First-principles data

BiK2SbO6 (Fm-3m), pressurized to 9 GPa by PBE (remark: doubtful) => electronic density of states near the Fermi level (within about 0.2 eV) 0.218 states/eV per atom
cubic Laves phase Cr2Ta by LDA => electronic density of states near the Fermi level (within about 0.2 eV) 1.014 states/eV per atom
Hg5STe4 (R3m) by r²SCAN => electronic density of states near the Fermi level (within about 0.2 eV) 0.049 states/eV per atom
W2HfCN2 (I4/mmm) by LAK => electronic density of states near the Fermi level (within about 0.2 eV) 0.361 states/eV per atom
B2 MoW (Pm-3m) by PBE => electronic density of states near the Fermi level (within about 0.2 eV) 0.542 states/eV per atom, energy per atom referenced to the Ama2 structure -95.17 meV per atom
Al2Hf5C3 (R-3m), -2.4% [11-20] uniaxial strain by PBE (remark: doubtful) => electronic density of states near the Fermi level (within about 0.2 eV) 0.252 states/eV per atom
CuNiCo (P3m1) by r²SCAN => electronic density of states near the Fermi level (within about 0.2 eV) 0.926 states/eV per atom, average Fermi velocity 3.453 10⁵ m/s, degree of spin polarisation around EF -69.35 %, largest single-site spin moment (m_max) 1.896 μ_B
TiZrSi2 (Pmm2), pressurized to 10 GPa by PBE => electronic density of states near the Fermi level (within about 0.2 eV) 0.504 states/eV per atom
ZrHf (P-6m2), pressurized to 3 GPa by PBE => electronic density of states near the Fermi level (within about 0.2 eV) 0.896 states/eV per atom, average Fermi velocity 3.096 10⁵ m/s
NbCo2Ti (P4/mmm) by PBE (remark: not the ground state) => electronic density of states near the Fermi level (within about 0.2 eV) 1.042 states/eV per atom, average Fermi velocity 2.810 10⁵ m/s, degree of spin polarisation around EF 45.31 %, largest single-site spin moment (m_max) 1.123 μ_B
HgCTe2 (R3m) by rev-vdW-DF2 => electronic density of states near the Fermi level (within about 0.2 eV) 0.518 states/eV per atom, average Fermi velocity 4.488 10⁵ m/s
ReWS2Se2, 2D form by LDA => electronic density of states near the Fermi level (within about 0.2 eV) 0.434 states/eV per atom
CuAu I by WC => electronic density of states near the Fermi level (within about 0.2 eV) 0.308 states/eV per atom
Ti2Zr2HfN5 (Immm), (001) in-plane biaxial strain of +1% by PBE => electronic density of states near the Fermi level (within about 0.2 eV) 0.388 states/eV per atom
InGaO2 (R3m) by PBE+D3(BJ) => electronic density of states near the Fermi level (within about 0.2 eV) 0.122 states/eV per atom
NiFe3B2 (Fmm2) by PBEsol => electronic density of states near the Fermi level (within about 0.2 eV) 0.732 states/eV per atom, degree of spin polarisation around EF -17.49 %, largest single-site spin moment (m_max) 2.009 μ_B
RuTiBa2O6 (P4/mmm), (001) in-plane biaxial strain of -0.5% by PBEsol => electronic density of states near the Fermi level (within about 0.2 eV) 0.365 states/eV per atom, degree of spin polarisation around EF 16.99 %, strain energy 0.913 meV per atom, mean biaxial stress (tension positive) -1.925 GPa
tetrataenite (FeNi), pressurized to 5 GPa by PW91 => electronic density of states near the Fermi level (within about 0.2 eV) 0.596 states/eV per atom, average Fermi velocity 4.984 10⁵ m/s, degree of spin polarisation around EF -47.41 %, largest single-site spin moment (m_max) 2.684 μ_B [measured: Fe0.5Ni0.5 (alloy, Fm-3m) at ambient pressure: ordered moment = 2.6 μB (for Fe, neutron diffraction and magnetometry)]
TiNbSi2 (Fm-3m) by optB88-vdW => electronic density of states near the Fermi level (within about 0.2 eV) 1.086 states/eV per atom, average Fermi velocity 3.247 10⁵ m/s
MoW7 (P-4m2), +3% [110] uniaxial strain by PBEsol => electronic density of states near the Fermi level (within about 0.2 eV) 0.352 states/eV per atom, strain energy 12.67 meV per atom, uniaxial stress σ (positive in tension) 8.532 GPa
GaIn3 (Cmmm), (100) in-plane biaxial strain of -1.5% by r²SCAN => electronic density of states near the Fermi level (within about 0.2 eV) 0.381 states/eV per atom, mean biaxial stress (tension positive) -1.247 GPa
hcp elemental magnesium (P6_3/mmc), (10-10) in-plane biaxial strain of +3% by LDA => electronic density of states near the Fermi level (within about 0.2 eV) 0.434 states/eV per atom
GaPbAg4La2 (R-3m), [1-100], [0001] shear strain component = +3.6% by AM05 => electronic density of states near the Fermi level (within about 0.2 eV) 0.273 states/eV per atom
RhHfGe (P-62m), (0001) in-plane biaxial strain of -3% by PBE => electronic density of states near the Fermi level (within about 0.2 eV) 0.503 states/eV per atom